Calculated properties

transition-state theory on optB88-vdW//r2SCAN+rVV10 (no better than guessing on published processes) gives the initial uptake of MoCl5 after the inhibitor ethanol (100 Pa; a layer with a one-molecule gap in each cell wherever it stays) on pristine Mo(110) against a methylated amorphous SiO2 model of SiOCH bearing 2.8 Si-CH3 and 1.4 OH groups per nm² (P_prec = 10 Pa) (remark: r2SCAN+rVV10 missed its lab check on sticking probabilities; first steps on ideal surfaces, not a film's selectivity; one patch of a glass that a learned potential made; the slab may have a lower form; this approach missed its lab check on selectivity; uptake on Mo(110) is rough; uptake on SiOCH is rough) a log10 uptake rate on Mo(110) minus log10 uptake rate on SiOCH at 250 °C of 2.3, a log10 uptake rate on Mo(110) minus log10 uptake rate on SiOCH at 400 °C of 2.9 and a log10 uptake rate on Mo(110) minus log10 uptake rate on SiOCH at 550 °C of 3.2.